DFT results

## a-InZnO (In:Zn = 1:5), O atom (bonded to 2 In and 2 Zn; 2.87 Å from the defect) at an O vacancy holding two H (charge 0; as two H on metals; the missing O was bonded to 2 In and 2 Zn; nearest metals Zn at 2.1 Å, Zn at 2.1 Å, In at 2.2 Å, In at 2.8 Å and Zn at 3.2 Å)
r2SCAN results
remark: such values missed their lab check; a learned potential made the glass
¹⁷O NMR quadrupolar coupling parameter C_Q: 2.70 MHz
asymmetry parameter η of the electric field gradient tensor: 0.78

## amorphous indium gallium zinc oxide with an atomic ratio of In:Ga:Zn = 1:4:1, O atom (bonded to 1 In and 2 Ga at 1.87 to 2.12 Å), no defects, quench #6
r2SCAN results
remark: such values missed their lab check; a learned potential made the glass
¹⁷O NMR quadrupolar coupling parameter C_Q: 4.79 MHz
asymmetry parameter η of the electric field gradient tensor: 0.31

## a-InZnO (In:Zn = 2:1), O atom (bonded to 3 In; 3.70 Å from the defect) at an O vacancy holding two H (charge 0; as two H on metals; the missing O was bonded to 4 In; nearest metals In at 1.9 Å, In at 2.1 Å, In at 2.4 Å, In at 2.6 Å and In at 3.4 Å)
r2SCAN results
remark: such values missed their lab check; a learned potential made the glass
¹⁷O NMR quadrupolar coupling parameter C_Q: 3.58 MHz
asymmetry parameter η of the electric field gradient tensor: 0.27

## amorphous In-Zn oxide (In:Zn = 5:1), O atom (bonded to 3 In; 3.46 Å from the defect) at an O vacancy holding one H (charge -1; as H on metal; the missing O was bonded to 3 In; nearest metals In at 1.7 Å, In at 1.9 Å, In at 2.3 Å, Zn at 3.0 Å and In at 3.8 Å)
r2SCAN results
remark: such values missed their lab check; a learned potential made the glass; it may ionize in a larger cell; metals trap two of the electrons, and in HSE06 such forms are almost never as stable as charge +1
¹⁷O NMR quadrupolar coupling parameter C_Q: 5.22 MHz
asymmetry parameter η of the electric field gradient tensor: 0.28

## a-InGaO (In:Ga = 1:1), O atom (bonded to 1 In and 2 Ga; 2.96 Å from the defect) at interstitial H (charge +1; as a hydroxyl; nearest metals In at 2.4 Å, Ga at 2.4 Å, Ga at 2.5 Å, In at 2.6 Å and In at 3.8 Å)
r2SCAN results
remark: such values missed their lab check; a learned potential made the glass
¹⁷O NMR quadrupolar coupling parameter C_Q: 5.77 MHz
asymmetry parameter η of the electric field gradient tensor: 0.18

## amorphous indium gallium zinc oxide with an atomic ratio of In:Ga:Zn = 3:2:1, O atom (bonded to 1 In, 1 Ga and 2 Zn; to 1 Ga and 2 Zn without the defect; 3.30 Å from the defect) at interstitial H (charge -1; as a hydroxyl; nearest metals Ga at 2.4 Å, Ga at 2.5 Å, Zn at 2.5 Å, In at 2.7 Å and In at 2.7 Å)
HSE06 on r2SCAN geometries results
remark: such values missed their lab check; a learned potential made the glass; it may ionize in a larger cell; metals trap two of the electrons, and in HSE06 such forms are almost never as stable as charge +1
¹⁷O NMR quadrupolar coupling parameter C_Q: 2.63 MHz

## amorphous In-Zn oxide (In:Zn = 1:2), O atom (bonded to 2 In and 2 Zn; 3.13 Å from the defect) at an O vacancy with one H 2.4 Å away (charge -1; as H on metal; the missing O was bonded to 2 In and 2 Zn; the metals nearest to the vacant site are In at 1.8 Å, Zn at 2.2 Å, In at 2.4 Å, Zn at 2.4 Å and Zn at 3.5 Å)
LAK on r2SCAN geometries results
remark: such values missed their lab check; a learned potential made the glass; it may ionize in a larger cell; metals trap two of the electrons, and in HSE06 such forms are almost never as stable as charge +1
¹⁷O NMR quadrupolar coupling parameter C_Q: 1.93 MHz

## a-GaZnO (Ga:Zn = 5:1), O atom (bonded to 3 Ga at 1.85 to 2.06 Å), no defects, quench #5
r2SCAN results
remark: such values missed their lab check; a learned potential made the glass
¹⁷O NMR quadrupolar coupling parameter C_Q: 4.91 MHz
asymmetry parameter η of the electric field gradient tensor: 0.88

## amorphous indium gallium zinc oxide with an atomic ratio of In:Ga:Zn = 4:1:1, O atom (bonded to 4 In; 3.46 Å from the defect) at interstitial H (charge +1; as a hydroxyl; nearest metals In at 2.7 Å, Zn at 2.7 Å, Zn at 2.8 Å, In at 2.8 Å and In at 2.9 Å)
r2SCAN results
remark: such values missed their lab check; a learned potential made the glass
¹⁷O NMR quadrupolar coupling parameter C_Q: 1.66 MHz
asymmetry parameter η of the electric field gradient tensor: 0.54

## amorphous Ga-Zn oxide (Ga:Zn = 1:2), O atom (bonded to 1 Ga and 2 Zn; 2.84 Å from the defect) at an O vacancy holding one H (charge +1; as H on metal; the missing O was bonded to 1 Ga and 3 Zn; nearest metals Zn at 1.7 Å, Zn at 2.3 Å, Zn at 2.5 Å, Zn at 2.6 Å and Ga at 3.3 Å)
r2SCAN results
remark: such values missed their lab check; a learned potential made the glass; includes a lasting rearrangement of the glass
¹⁷O NMR quadrupolar coupling parameter C_Q: 5.55 MHz
asymmetry parameter η of the electric field gradient tensor: 0.24

## amorphous InGaZnO4, O atom (bonded to 2 In, 1 Ga and 1 Zn; 3.44 Å from the defect) at an O vacancy with one H 3.4 Å away (charge -1; as H on metal; the missing O was bonded to 3 In and 1 Ga; the metals nearest to the vacant site are Ga at 1.5 Å, Zn at 1.9 Å, Ga at 2.2 Å, Zn at 3.2 Å and Ga at 3.3 Å)
HSE06 on r2SCAN geometries results
remark: such values missed their lab check; a learned potential made the glass; metals trap two of the electrons, and in HSE06 such forms are almost never as stable as charge +1
¹⁷O NMR quadrupolar coupling parameter C_Q: 2.12 MHz

## a-InGaO (In:Ga = 1:5), O atom (bonded to 3 Ga; 2.59 Å from the defect) at an O vacancy holding one H (charge -1; as H on metal; the missing O was bonded to 3 Ga; nearest metals Ga at 1.4 Å, Ga at 1.9 Å, Ga at 2.0 Å, Ga at 3.2 Å and Ga at 3.5 Å)
LAK on r2SCAN geometries results
remark: such values missed their lab check; a learned potential made the glass; metals trap two of the electrons, and in HSE06 such forms are almost never as stable as charge +1
¹⁷O NMR quadrupolar coupling parameter C_Q: 5.98 MHz

## amorphous Ga-Zn oxide (Ga:Zn = 2:1), O atom (bonded to 2 Ga and 1 Zn; 2.99 Å from the defect) at an O vacancy holding one H (charge -1; as H on metal; the missing O was bonded to 3 Ga; nearest metals Ga at 1.6 Å, Ga at 1.7 Å, Ga at 2.2 Å, Zn at 3.3 Å and Ga at 3.5 Å)
LAK on r2SCAN geometries results
remark: such values missed their lab check; a learned potential made the glass; metals trap two of the electrons
¹⁷O NMR quadrupolar coupling parameter C_Q: 4.33 MHz

## a-InGaO (In:Ga = 3:1), O atom (bonded to 2 In and 1 Ga; 1.64 Å from the defect) at interstitial H (charge -1; as a hydroxyl; nearest metals Ga at 2.3 Å, Ga at 2.4 Å, In at 2.8 Å, In at 3.0 Å and In at 3.1 Å)
LAK on r2SCAN geometries results
remark: such values missed their lab check; a learned potential made the glass; it may ionize in a larger cell; metals trap two of the electrons, and in HSE06 such forms are almost never as stable as charge +1
¹⁷O NMR quadrupolar coupling parameter C_Q: 3.29 MHz

## a-InGaO (In:Ga = 2:1), O atom (bonded to 2 In and 1 Ga; 3.04 Å from the defect) at an O vacancy holding one H (charge -1; as H on metal; the missing O was bonded to 1 In and 2 Ga; nearest metals Ga at 1.8 Å, Ga at 2.0 Å, In at 2.4 Å, Ga at 2.8 Å and In at 3.1 Å)
LAK on r2SCAN geometries results
remark: such values missed their lab check; a learned potential made the glass; it may ionize in a larger cell; metals trap two of the electrons, and in HSE06 such forms are almost never as stable as charge +1; the sign means little, as η is near 1
¹⁷O NMR quadrupolar coupling parameter C_Q: 4.69 MHz

## amorphous indium gallium zinc oxide with an atomic ratio of In:Ga:Zn = 2:1:3, O atom (bonded to 1 In and 3 Zn; 3.13 Å from the defect) at an O vacancy (charge 0; the missing O was bonded to 3 In and 1 Zn; nearest metals Zn at 1.9 Å, In at 1.9 Å, In at 2.1 Å, In at 2.3 Å and Ga at 3.3 Å)
LAK on r2SCAN geometries results
remark: such values missed their lab check; a learned potential made the glass
¹⁷O NMR quadrupolar coupling parameter C_Q: -1.88 MHz

## a-GaZnO (Ga:Zn = 1:5), O atom (bonded to 4 Zn at 1.96 to 2.02 Å), no defects, quench #7
r2SCAN results
remark: such values missed their lab check; a learned potential made the glass
¹⁷O NMR quadrupolar coupling parameter C_Q: -2.48 MHz
asymmetry parameter η of the electric field gradient tensor: 0.19

## a-GaZnO (Ga:Zn = 1:1), O atom (bonded to 3 Ga at 1.86 to 2.03 Å), no defects, quench #3
r2SCAN results
remark: such values missed their lab check; a learned potential made the glass
¹⁷O NMR quadrupolar coupling parameter C_Q: 5.58 MHz
asymmetry parameter η of the electric field gradient tensor: 0.35

## a-InGaO (In:Ga = 1:2), O atom (bonded to 2 In and 2 Ga; 2.55 Å from the defect) at an O vacancy (charge +2; the missing O was bonded to 1 In and 2 Ga; nearest metals Ga at 2.1 Å, Ga at 2.4 Å, Ga at 2.8 Å, In at 3.2 Å and Ga at 3.4 Å)
HSE06 on r2SCAN geometries results
remark: such values missed their lab check; a learned potential made the glass; includes a lasting rearrangement of the glass
¹⁷O NMR quadrupolar coupling parameter C_Q: -3.71 MHz

## a-InZnO (In:Zn = 1:3), O atom (bonded to 1 In and 3 Zn; 3.04 Å from the defect) at interstitial H (charge -1; as H on metal; nearest metals Zn at 1.6 Å, In at 1.9 Å, Zn at 2.4 Å, Zn at 3.1 Å and Zn at 3.4 Å)
r2SCAN results
remark: such values missed their lab check; a learned potential made the glass; usually not the lowest form at this charge
¹⁷O NMR quadrupolar coupling parameter C_Q: -3.65 MHz
asymmetry parameter η of the electric field gradient tensor: 0.38

## amorphous indium gallium zinc oxide with an atomic ratio of In:Ga:Zn = 1:2:1, O atom (bonded to 3 Ga and 1 Zn; 3.00 Å from the defect) at an O vacancy holding one H (charge +1; as H on metal; the missing O was bonded to 1 In and 2 Ga; nearest metals Ga at 1.8 Å, In at 2.3 Å, Zn at 2.8 Å, Zn at 2.8 Å and Zn at 3.1 Å)
LAK on r2SCAN geometries results
remark: such values missed their lab check; a learned potential made the glass
¹⁷O NMR quadrupolar coupling parameter C_Q: 3.37 MHz

## amorphous indium gallium zinc oxide with an atomic ratio of In:Ga:Zn = 1:3:6, O atom (bonded to 2 Ga and 1 Zn; 2.68 Å from the defect) at an O vacancy holding two H (charge +2; as one H on metal and a hydroxyl; the missing O was bonded to 2 Ga and 1 Zn; nearest metals Ga at 1.8 Å, Ga at 1.9 Å, Zn at 2.6 Å, Zn at 3.2 Å and Ga at 3.4 Å)
HSE06 on r2SCAN geometries results
remark: such values missed their lab check; a learned potential made the glass
¹⁷O NMR quadrupolar coupling parameter C_Q: 6.16 MHz

## amorphous Ga2O3, O atom (bonded to 3 Ga; 2.96 Å from the defect) at an O vacancy (charge +2; the missing O was bonded to 3 Ga; nearest metals Ga at 1.7 Å, Ga at 2.0 Å, Ga at 2.8 Å, Ga at 3.3 Å and Ga at 3.3 Å)
HSE06 on r2SCAN geometries results
remark: such values missed their lab check; a learned potential made the glass; includes a lasting rearrangement of the glass
¹⁷O NMR quadrupolar coupling parameter C_Q: 4.50 MHz

## amorphous In-Ga-Zn oxide (In:Ga:Zn = 2:1:2), O atom (bonded to 3 In and 1 Ga; to 2 In and 1 Ga without the defect; 3.38 Å from the defect) at an O vacancy with one H 2.1 Å away (charge -1; as H on metal; the missing O was bonded to 3 In and 1 Zn; the metals nearest to the vacant site are Zn at 1.7 Å, In at 1.7 Å, In at 2.1 Å, In at 2.6 Å and Zn at 3.6 Å)
HSE06 on r2SCAN geometries results
remark: such values missed their lab check; a learned potential made the glass; it may ionize in a larger cell; metals trap two of the electrons, and in HSE06 such forms are almost never as stable as charge +1
¹⁷O NMR quadrupolar coupling parameter C_Q: 2.68 MHz